DFT results

optB88-vdW run on Ga4P2AsSb (P3m1, No. 156) (remark: without LO-TO splitting) finished: ω_max(Γ) = 344 cm^-1